First-principles data

* ordered Mg0.25Cd0.25Zn0.5O [Pm], In_Zn center (site 2 of 2), 25% In substitution: r²SCAN computed largest eigenvalue gap in the neighborhood of the Fermi level 0.992 eV, computed HOMO-LUMO gap 0.000 eV